{"formula": "WTa₃C₃", "sg": "R-3m, rhombohedral", "xc": "r²SCAN", "volume per atom [Å³/atom]": 12.0}